DFT results

r2SCAN with HSE06 band edges predicts that an O monovacancy in orthorhombic O3SnSr (space group #63) (Wyckoff position 4c at (0, 0.93, 0.25), growth conditions giving the defect its lowest formation energy) has a formation energy with Fermi level in mid gap of 0.22 eV.
r2SCAN with HSE06 band edges gives interstitial H in AgPO3 (space group P21/c) (in the growth that favours it most) a formation energy with Fermi level in mid gap of 1.03 eV.
r2SCAN with HSE06 band edges gives interstitial H in defect chalcopyrite Ga2Se4Zn (space group #82) (in the growth regime where the defect forms most readily) a formation energy with Fermi level in mid gap of 1.49 eV.
r2SCAN with HSE06 band edges gives the K self-interstitial in triclinic K4O4Sn (space group #2) (in the growth regime where the defect forms most readily) a formation energy with Fermi level in mid gap of -0.47 eV.